Computed values

According to r2SCAN, BaTe4O9 (C2/c) has a theoretical band gap of 3.54 eV.
According to G0W0 from r²SCAN, before the exciton, BaSrMgWO6 (F-43m) has a theoretical G₀W₀ quasiparticle gap (excitonic effects neglected) of 4.83 eV.
At the r2SCAN level, the (10-11) surface of LaMg2Ni9 (R-3m) shows a WF of 3.24 eV.
At the r²SCAN+rVV10 level, Ti5Bi4 (I4/m) shows a net magnetic moment μ of 0.60 Bohr magnetons per atom.